formula; space group; case; theory; result; lab value
La2SSe2; P-6m2; -1.2% biaxial strain in the (10-10) plane; PBE; lowest zone-center optical phonon frequency (negative if imaginary) -45.57 cm⁻¹; -
nitratine (NaNO3); R-3c; -3% biaxial strain in the (0001) plane, other dimensions held; PBE; "lowest zone-center optical phonon frequency (negative if imaginary) 59.16 cm⁻¹; mean electronic dielectric constant ε_∞ 2.268; n_avg (long-wavelength limit, mean over directions) 1.506; extraordinary minus ordinary refractive index -0.232"; "unstrained NaNO3 (R-3c): size of the birefringence 0.25 (single crystal, green light, optically negative); unstrained NaNO3 (nitratine, R-3c): refractive index 1.5 (at 589 nm, mean refractive index)"
PdAgSn8; C222; -; revPBE; lowest zone-center optical phonon frequency (negative if imaginary) 28.18 cm⁻¹; -
TiTaCSi; P4/mmm; -; MACE-MPA-0 (machine-learned potential); lowest zone-center optical phonon frequency (negative if imaginary) -158.5 cm⁻¹; -
hcp Ag; P63/mmc; -; GFN1-xTB (tight binding); lowest zone-center optical phonon frequency (negative if imaginary) 65.74 cm⁻¹; -
In4Ga3AlN8; P3m1; -; GFN1-xTB (tight binding); lowest zone-center optical phonon frequency (negative if imaginary) 30.74 cm⁻¹; -
stannite Ag2ZnSiS4; -; -; SevenNet-0 (machine-learned potential); lowest zone-center optical phonon frequency (negative if imaginary) 44.34 cm⁻¹; -
BiAl3O6; R3; -; SevenNet-0 (machine-learned potential); lowest zone-center optical phonon frequency (negative if imaginary) 118.1 cm⁻¹; -
Hg2ZnS2Se; P3m1; -3% uniaxial strain along [1-100]; Stillinger-Weber (force field); lowest zone-center optical phonon frequency (negative if imaginary) 44.79 cm⁻¹; -
GaAl2As2Sb; P3m1; -; PET-OMAD-S (machine-learned potential); lowest zone-center optical phonon frequency (negative if imaginary) 50.55 cm⁻¹; -
Bi2MnFeO6; R3; -; SevenNet-l3i5 (machine-learned potential); lowest zone-center optical phonon frequency (negative if imaginary) -194.0 cm⁻¹; -
Au2Ga2S3Se; Pm; -; PET-MAD-S 1.6 (machine-learned potential); lowest zone-center optical phonon frequency (negative if imaginary) 61.17 cm⁻¹; -
α-potassium tetrahydridoborate; F-43m; +2% uniaxial strain along [110], other dimensions held; PBE; "lowest zone-center optical phonon frequency (negative if imaginary) 148.6 cm⁻¹; mean electronic dielectric constant ε_∞ 2.274; n_avg (long-wavelength limit, mean over directions) 1.508"; unstrained KBH4 (cubic, F-43m): refractive index 1.494 (at 589 nm)
RbAu5; P6/mmm; -; LDA; lowest zone-center optical phonon frequency (negative if imaginary) 59.76 cm⁻¹; -
ScAl2N3; P63mc; -; PBEsol; "lowest zone-center optical phonon frequency (negative if imaginary) 76.46 cm⁻¹; mean electronic dielectric constant ε_∞ 5.550; n_avg (long-wavelength limit, mean over directions) 2.356; extraordinary minus ordinary refractive index -0.002"; -
In2GaN2As; P3m1; -; PET-OMat-S (machine-learned potential); lowest zone-center optical phonon frequency (negative if imaginary) 28.64 cm⁻¹; -